Computed values

PBE+D3 run on CdLi (R-3m) (remark: doubtful: it includes the strain energy of another functional's geometry) finished: ΔH_f = -0.19 eV per atom
AM05 run on K2TaNbO6 (P4/mmm) finished: ΔH_f = -2.56 eV per atom
PBE+D3(BJ) run on dicadmium stannate (Pbam) (remark: doubtful: it includes the strain energy of another functional's geometry) finished: ΔH_f = -1.40 eV per atom
PET-MAD-S 1.6 (machine-learned potential) run on Al2SeS (R3m) (remark: doubtful: it includes the strain energy of another functional's geometry) finished: ΔH_f = -0.92 eV per atom
PET-OMat-S (machine-learned potential) run on Al5GaAs6 (Pmm2) finished: ΔH_f = -0.46 eV per atom
r2SCAN meta-GGA run on Hg5MgCd6S6Te6 (P31m) finished: ΔH_f = -0.47 eV per atom
PBE+D3(BJ) run on ZnCdBr4 (C2/m), nanosheet, 1-layer finished: ΔH_f = -0.97 eV per atom
GGA-PBE run on TlLiGe (P6_3mc) (remark: doubtful: it includes the strain energy of another functional's geometry) finished: ΔH_f = -0.01 eV per atom
PW91 run on ReMo3S4Se4 (Pm) (remark: doubtful: it includes the strain energy of another functional's geometry) finished: ΔH_f = -0.63 eV per atom
r2SCAN meta-GGA run on yttrium monoaluminate (Imma) finished: ΔH_f = -3.68 eV per atom; vs observed: YAlO3 (perovskite, Pnma): formation enthalpy -1813.4 kJ/mol (298 K)
MACE-MPA-0 (machine-learned potential) run on Ge2N2O (Cmc2_1) finished: ΔH_f = -0.64 eV per atom
MACE-MPA-0 (machine-learned potential) run on Rh2NdSi2 (I4/mmm) finished: ΔH_f = -1.10 eV per atom
GGA-PBE run on FePdSn2Pb2 (C2) (remark: doubtful: it includes the strain energy of another functional's geometry) finished: ΔH_f = 0.00 eV per atom
PBE+D3(BJ) run on Pt2HfSSe5 (Cm), nanosheet, 1-layer finished: ΔH_f = -0.58 eV per atom
PBE+D3(BJ) run on BiSb3Te6 (Pm) finished: ΔH_f = -0.15 eV per atom
GGA-PBEsol run on AlNb2 (P63/mmc) finished: ΔH_f = -0.18 eV per atom
revPBE run on TaSbNbVO10 (Pm) (remark: doubtful: it includes the strain energy of another functional's geometry) finished: ΔH_f = -2.00 eV per atom
GGA-PBE run on AlMn8Nb2Zr (P3m1) finished: ΔH_f = -0.22 eV per atom
PET-OMat-S (machine-learned potential) run on NiFe3Sb7As (Pm) finished: ΔH_f = -0.07 eV per atom
r2SCAN meta-GGA run on VTi3O8 (C2/m) (remark: doubtful: it includes the strain energy of another functional's geometry) finished: ΔH_f = -3.14 eV per atom
RPBE run on NbAg2AsO6 (R32) (remark: doubtful: it includes the strain energy of another functional's geometry) finished: ΔH_f = -0.91 eV per atom
PET-OMAD-S+D3(BJ) (machine-learned potential) run on SnSrS3 (Pnma) finished: ΔH_f = -1.37 eV per atom
MACE-MPA-0 (machine-learned potential) run on SiC3O8 (C2) finished: ΔH_f = -1.47 eV per atom
SevenNet-l3i5 (machine-learned potential) run on SnGe3 (R3m) finished: ΔH_f = 0.02 eV per atom
GGA-PBEsol run on Cd6Te5S (P31m) finished: ΔH_f = -0.41 eV per atom
SevenNet-l3i5+D3(BJ) (machine-learned potential) run on Nb2Ta2NaK3O12 (P-4m2) finished: ΔH_f = -2.60 eV per atom
r2SCAN meta-GGA run on Ga2AsI (Cm), sheet, 1 layer (remark: doubtful: it includes the strain energy of another functional's geometry) finished: ΔH_f = -0.23 eV per atom
r2SCAN meta-GGA run on ZnCuAsBr (R3m), nanosheet, 1-layer (remark: doubtful: it includes the strain energy of another functional's geometry) finished: ΔH_f = -0.27 eV per atom
GGA-PBE run on GaInSb2 (P3m1) (remark: doubtful: it includes the strain energy of another functional's geometry) finished: ΔH_f = -0.09 eV per atom
GGA-PBE run on PtIrGeSi (Pm) finished: ΔH_f = -0.57 eV per atom
PBE+D3(BJ) run on Nb2Se3SBr4 (Cm) finished: ΔH_f = -0.91 eV per atom
GGA-PBEsol run on Sr2ZrTiO6 (I4/m) (remark: doubtful: it includes the strain energy of another functional's geometry) finished: ΔH_f = -3.30 eV per atom